We ran RPBE at r²SCAN's lattice on the F-In pair (F_{i}–In_{Si}) in Si (silicon) (charge 0, C1 but nearly Cs symmetry, local vibrational mode: the only one, mainly a stretch of Si-F) and found that its harmonic wavenumber for a supercell of 64 lattice sites with single-k-point sampling is 696 1/cm. When the band of the Si-N stretch of NH bonded to Hf and Si (mixed with the motion of the slab's own bonds; bend of NH bonded to Hf and Si; one mode per cell) at the reacting site after the step N-H* + Hf(NEtMe)4 → N-Hf(NEtMe)3* + HNEtMe on alpha-cristobalite SiO2 (101) surface carrying 4.9 × 10¹⁴ NH2/cm² (lateral cell size 1.6 nm²) is calculated with r²SCAN+rVV10 (remark: such values missed their lab check in r2SCAN+rVV10; one of several forms of this termination; the product may have lower forms), the ω_harm is 938 1/cm.